Computed values

subsurface interstitial H under the stepped Mo(321) surface, the most weakly bound atom of an adsorbed layer of 10.8 H atoms/nm² (6 per cell), with the others left on the surface, most stable site 2.15 to 4.3 Å deep
functional: rev-vdW-DF2
h_H above the clean-surface top atomic plane: -4.85 Å
closest hydrogen–molybdenum contact distance: 1.84 Å
nearest-neighbor H–H distance between this atom and the rest of the layer: 6.09 Å
H Bader charge: -0.48 e